Calculated properties

[PET-MAD-S 1.6 (machine-learned potential)] SnGe2STe2 (Imm2, no. 44): V/N = 27.3 Å3/atom